Computed values

Task: estimate the ωB97X-D3(BJ) result for gaseous GeMe(OMe) (name: methoxo(methyl)germanium).
Answer: zero-point vibrational energy (ZPVE) 2.114 eV

Task: estimate the ωB97X-D3(BJ) result for gaseous Mo(EtCp)⁻ (septet, anion of: (ethylcyclopentadienyl)molybdenum).
Answer: zero-point vibrational energy (ZPVE) 3.769 eV

Task: estimate the ωB97X-D3(BJ) result for gaseous PCl2Br⁻ (doublet, anion of: bromodichlorophosphine).
Answer: zero-point vibrational energy (ZPVE) 0.078 eV

Q: What does ωB97X-D3(BJ) give for gaseous Ir(OH)2⁺ (singlet, cation of: dihydroxoiridium)?
A: The zero-point vibrational energy (ZPVE) is 0.706 eV and the highest harmonic frequency is 3708 cm-1.

Task: estimate the ωB97X-D3(BJ) result for gaseous SiH2Et2⁺ (doublet, cation of: diethylsilane).
Answer: zero-point vibrational energy (ZPVE) 3.961 eV

Task: estimate the ωB97X-D3(BJ) result for gaseous Cr(CO)2⁺ (sextet, cation of: dicarbonylchromium).
Answer: zero-point vibrational energy (ZPVE) 0.390 eV, lowest harmonic vibrational frequency 36 cm-1 and highest harmonic frequency 2329 cm-1

Task: estimate the ωB97X-D3(BJ) result for gaseous AlH2(NEtMe2) (name: (ethyldimethylamine)dihydridoaluminium).
Answer: zero-point vibrational energy (ZPVE) 4.514 eV

Q: What does ωB97X-D3(BJ) give for gaseous MoCl(OH)⁺ (quartet, cation of: chloro(hydroxo)molybdenum)?
A: The zero-point vibrational energy (ZPVE) is 0.393 eV.

Q: What does ωB97X-D3(BJ) give for gaseous Ta(iPr)F4 (name: tetrafluoro(isopropyl)tantalum)?
A: The zero-point vibrational energy (ZPVE) is 2.789 eV.

Task: estimate the ωB97X-D3(BJ) result for gaseous Si(OEt)3⁺ (singlet, cation of: triethoxosilicon).
Answer: zero-point vibrational energy (ZPVE) 5.887 eV

Q: What does ωB97X-D3(BJ) give for gaseous HfCl(NH2)2⁻ (singlet, anion of: diamidochlorohafnium)?
A: The zero-point vibrational energy (ZPVE) is 1.289 eV, the lowest harmonic vibrational frequency is 52 cm-1 and the highest harmonic frequency is 3657 cm-1.

Task: estimate the ωB97X-D3(BJ) result for gaseous AlMe(OiPr) (name: isopropoxo(methyl)aluminium).
Answer: zero-point vibrational energy (ZPVE) 3.649 eV